Computed values

Q: What does r²SCAN give for GaAg2Ca3 (space group P4/mmm, No. 123) (+2% biaxial strain in the (100) plane)?
A: The N(E) within ~0.2 eV of E_F is 0.566 states/eV per atom, the energy difference ΔE with respect to the unstrained lattice is 5.245 meV/atom and the mean in-plane normal stress in the tension-positive convention is 1.658 GPa.

Q: What does PBEsol give for Co5WNb2 (space group Imm2, No. 44)?
A: The N(E) within ~0.2 eV of E_F is 1.182 states/eV per atom.

Task: estimate the PBEsol result for AgAu (space group Pm-3m, No. 221).
Answer: N(E) within ~0.2 eV of E_F 0.292 states/eV per atom and E − E(I41/amd) 53.25 meV/atom

Q: What does SOGGA11 give for Sn2Ba (space group P6/mmm, No. 191)?
A: The N(E) within ~0.2 eV of E_F is 0.598 states/eV per atom, the elastic modulus C11 is 40.61 GPa, the elastic modulus C12 is 45.52 GPa, the elastic modulus C13 is 9.18 GPa, the elastic modulus C33 is 32.68 GPa and the elastic modulus C44 is 15.23 GPa.

Q: What does HSE12 give for bismuth monotelluride (BiTe) (space group F-43m, No. 216) (remark: doubtful)?
A: The N(E) within ~0.2 eV of E_F is 0.721 states/eV per atom and the mean Fermi velocity ⟨v_F⟩ is 7.023 10⁵ m/s.

Q: What does PBEsol give for NiCo2Mo3 (space group P-6m2, No. 187) (on the lattice of Mo3Ru2Ni)?
A: The N(E) within ~0.2 eV of E_F is 1.135 states/eV per atom, the spin polarization around the Fermi energy is -11.73 %, the elastic modulus C11 is 219.7 GPa, the elastic modulus C12 is 229.4 GPa, the elastic modulus C13 is 98.01 GPa and the elastic modulus C33 is 302.4 GPa.

Q: What does PBEsol give for Ag3Pt4W (space group I4/mmm, No. 139)?
A: The N(E) within ~0.2 eV of E_F is 0.572 states/eV per atom.

Task: estimate the TM result for NiCuCs2Cl6 (space group P-3m1, No. 164).
Answer: N(E) within ~0.2 eV of E_F 0.516 states/eV per atom, spin polarization around the Fermi energy -99.73 % and largest atomic spin magnetic moment 1.540 μ_B

Q: What does SOGGA give for Pd5Ti3 (space group P4/mmm, No. 123) (+1.2% uniaxial strain along [100])?
A: The N(E) within ~0.2 eV of E_F is 0.663 states/eV per atom, the energy difference ΔE with respect to the unstrained lattice is 0.302 meV/atom and the σ (uniaxial, tension positive) is 0.465 GPa.

Task: estimate the r²SCAN result for Ge3C (space group Imm2, No. 44).
Answer: N(E) within ~0.2 eV of E_F 0.061 states/eV per atom

Task: estimate the OFR2 result for IrZrAs (space group P4/nmm, No. 129).
Answer: N(E) within ~0.2 eV of E_F 0.643 states/eV per atom

Task: estimate the mBEEF result for Bi2Cd (space group P-3m1, No. 164).
Answer: N(E) within ~0.2 eV of E_F 0.464 states/eV per atom and mean Fermi velocity ⟨v_F⟩ 7.480 10⁵ m/s

Task: estimate the optB88-vdW result for Cu4AgGa (space group Cmmm).
Answer: N(E) within ~0.2 eV of E_F 0.293 states/eV per atom

Task: estimate the HSE06 result for Au2VZr3 (space group Cm, No. 8).
Answer: N(E) within ~0.2 eV of E_F 0.529 states/eV per atom

Task: estimate the mBEEF result for NbW2ZrC4 (space group C2/m, No. 12).
Answer: N(E) within ~0.2 eV of E_F 0.247 states/eV per atom

Q: What does PBEsol give for CoRhNi6 (space group P4/mmm, No. 123)?
A: The N(E) within ~0.2 eV of E_F is 1.528 states/eV per atom, the spin polarization around the Fermi energy is -66.32 %, the largest atomic spin magnetic moment is 1.777 μ_B, the magneto-crystalline anisotropy energy per atom (positive values indicate an easy axis) is 0.015 meV/atom, the MAE per unit volume (positive for easy-axis anisotropy) is 0.224 MJ/m³ and the local orbital moment on the most magnetic species is 0.100 μ_B.

Task: estimate the revTPSS result for Hg3Sn2Se2Te3 (space group C2/m, No. 12).
Answer: N(E) within ~0.2 eV of E_F 0.313 states/eV per atom

Task: estimate the PBEsol result for WVGe4 (space group C2/m, No. 12) (-0.8% biaxial strain in the (100) plane).
Answer: N(E) within ~0.2 eV of E_F 0.373 states/eV per atom, energy difference ΔE with respect to the unstrained lattice 2.293 meV/atom and mean in-plane normal stress in the tension-positive convention -3.077 GPa

Task: estimate the TPSS result for hexagonal zirconium(II) oxide (at 10 GPa).
Answer: N(E) within ~0.2 eV of E_F 0.034 states/eV per atom

Q: What does HSE06 give for SnV2 (space group I4/mmm, No. 139) (+4.5% biaxial strain in the (001) plane)?
A: The N(E) within ~0.2 eV of E_F is 0.320 states/eV per atom and the mean Fermi velocity ⟨v_F⟩ is 4.928 10⁵ m/s.

Task: estimate the PBEsol result for Ba2CdIn7 (space group P-4m2) (remark: doubtful).
Answer: N(E) within ~0.2 eV of E_F 0.338 states/eV per atom

Q: What does PBEsol give for rock salt mercury(II) selenide (space group Fm-3m, No. 225) (at 1.5 GPa)?
A: The N(E) within ~0.2 eV of E_F is 0.489 states/eV per atom and the mean Fermi velocity ⟨v_F⟩ is 7.005 10⁵ m/s.

Task: estimate the TM result for Cu2MoCl6 (space group R-3) (+1.5% biaxial strain in the (0001) plane).
Answer: N(E) within ~0.2 eV of E_F 0.502 states/eV per atom, spin polarization around the Fermi energy 99.86 % and largest atomic spin magnetic moment 1.901 μ_B

Q: What does BLYP give for an atomically thin sheet of vanadium oxymonochloride (VOCl)?
A: The N(E) within ~0.2 eV of E_F is 0.819 states/eV per atom, the spin polarization around the Fermi energy is 100 % and the largest atomic spin magnetic moment is 1.525 μ_B.

Q: What does MS1 give for MgPd2Ag (space group Fm-3m)?
A: The N(E) within ~0.2 eV of E_F is 0.180 states/eV per atom and the E − E(P4/mmm) is 16.70 meV/atom.

Task: estimate the PBEsol result for Ni4PtCo4 (space group I4/mmm, No. 139).
Answer: N(E) within ~0.2 eV of E_F 0.959 states/eV per atom, spin polarization around the Fermi energy -62.01 % and largest atomic spin magnetic moment 1.679 μ_B

Q: What does r2SCAN+SOC give for AuMo4GeC2 (space group P-6m2, No. 187) (-0.8% uniaxial strain along [11-20])?
A: The N(E) within ~0.2 eV of E_F is 0.541 states/eV per atom.

Q: What does PBEsol give for AlNiMg2 (space group P63/mmc, No. 194) (-1.5% uniaxial strain along [1-100])?
A: The N(E) within ~0.2 eV of E_F is 0.335 states/eV per atom, the energy difference ΔE with respect to the unstrained lattice is 1.236 meV/atom and the σ (uniaxial, tension positive) is -1.684 GPa.

Q: What does r2SCAN-L give for AlWO4 (space group Cmmm, No. 65) (+1.5% uniaxial strain along [010])?
A: The N(E) within ~0.2 eV of E_F is 0.179 states/eV per atom.

Task: estimate the optB88-vdW result for GaWP (space group C2, No. 5).
Answer: N(E) within ~0.2 eV of E_F 0.292 states/eV per atom

Task: estimate the LDA result for In5RhHf (space group P4/mmm, No. 123) (at 0.5 GPa).
Answer: N(E) within ~0.2 eV of E_F 0.406 states/eV per atom

Q: What does LDA give for Ni7W (space group Fm-3m, No. 225)?
A: The N(E) within ~0.2 eV of E_F is 1.100 states/eV per atom and the largest atomic spin magnetic moment is 0.000 μ_B.